Computed values

Formula & Symmetry & System & Method & Remark & E_f [eV] \\
\hline
Sn₂Ni & Fm3̄m, No. 225 & neutral antisite tin on the nickel sublattice, 24-atom supercell, Sn-rich conditions & PBEsol & doubtful & 2.07 \\